Simulation summary

1. Ba₂Nb₅O₉ (P4/mmm, No. 123): r2SCAN shear modulus 116 GPa, Young's modulus 290 GPa
2. BeGa₂O₄ (Pnma, No. 62): r2SCAN shear modulus 115 GPa, Young's modulus 293 GPa
3. CoGa2O4 (Fd-3m): r2SCAN shear modulus 80 GPa, Young's modulus 212 GPa
4. Mg₃Hf₂N₄ (R-3m, No. 166): PBEsol shear modulus 73 GPa, Young's modulus 187 GPa
5. La₅Ru₄P₄O₆ (I4/mmm, No. 139): r2SCAN shear modulus 46 GPa, Young's modulus 117 GPa
6. La₆MgIn (P-6m2, No. 187): r2SCAN shear modulus 17 GPa, Young's modulus 43 GPa
7. HfTi₂VCN₃ (P4/mmm, No. 123): r2SCAN shear modulus 189 GPa, Young's modulus 457 GPa
8. Li₃Ti₄NbO₁₂ (R3, No. 146): r2SCAN shear modulus 81 GPa, Young's modulus 207 GPa
9. BaPd3Sb5 (P6/mmm): r2SCAN shear modulus 7 GPa, Young's modulus 20 GPa
10. TiW2Tc (F-43m): r2SCAN shear modulus 114 GPa, Young's modulus 301 GPa
11. Ta4GeSi7 (C2): PBEsol shear modulus 117 GPa, Young's modulus 288 GPa
12. KY₂CCl₂ (P6₃/mmc, No. 194): r2SCAN shear modulus 37 GPa, Young's modulus 92 GPa
13. LuV(BO₃)₂ (R-3, No. 148): r2SCAN+U shear modulus 78 GPa, Young's modulus 204 GPa
14. B₃O₂F₅ (P2₁/c, No. 14): r2SCAN shear modulus 16 GPa, Young's modulus 38 GPa
15. LaAuO2 (P2/c): r2SCAN shear modulus 32 GPa, Young's modulus 88 GPa
16. Mg₃Nb₂O₈ (C2/m, No. 12): r2SCAN shear modulus 57 GPa, Young's modulus 147 GPa
17. tetragonal MnFeAs (P4/nmm, No. 129): r2SCAN shear modulus 52 GPa, Young's modulus 132 GPa
18. GeAs₂ (P-42₁m, No. 113): r2SCAN shear modulus 22 GPa, Young's modulus 50 GPa
19. Mn2GaCr3Se8 (R-3m): r2SCAN shear modulus 30 GPa, Young's modulus 79 GPa
20. Na₂(H₂O₂)(PF₆)₂ (P-1, No. 2): r2SCAN+rVV10 shear modulus 10 GPa, Young's modulus 25 GPa
21. KAuS (Cmcm): r2SCAN+rVV10 shear modulus 11 GPa, Young's modulus 27 GPa
22. TiMoC₂ (P6₃/mmc, No. 194): r2SCAN shear modulus 220 GPa, Young's modulus 535 GPa
23. Cs₂SmReN₄ (P2₁/m, No. 11): r2SCAN shear modulus 21 GPa, Young's modulus 55 GPa
24. Ca₄Sc₂O₅ (P-3m1, No. 164): r2SCAN shear modulus 36 GPa, Young's modulus 96 GPa
25. IrSi₃As₃ (Pmn2₁, No. 31): r2SCAN shear modulus 76.8 GPa, Young's modulus 188 GPa
26. ZnB₂O₄ (I-4, No. 82): r2SCAN shear modulus 111 GPa, Young's modulus 282 GPa
27. LaRh₄Sn₃Sb₉ (R3, No. 146): r2SCAN+rVV10 shear modulus 59 GPa, Young's modulus 148 GPa
28. TlLa₂TaMo₂O₁₂ (P-1, No. 2): r2SCAN shear modulus 25 GPa, Young's modulus 64 GPa
29. VFeAl₄ (P4/mmm, No. 123): r2SCAN shear modulus 90 GPa, Young's modulus 214 GPa
30. Na₂NiHfO₄ (P2/m, No. 10): r2SCAN shear modulus 73 GPa, Young's modulus 180 GPa
31. Y₄ZrRuRhN (I4mm, No. 107): r2SCAN shear modulus 46 GPa, Young's modulus 120 GPa
32. K2LiSi4As5Te2 (Cmc21): LDA shear modulus 17 GPa, Young's modulus 44 GPa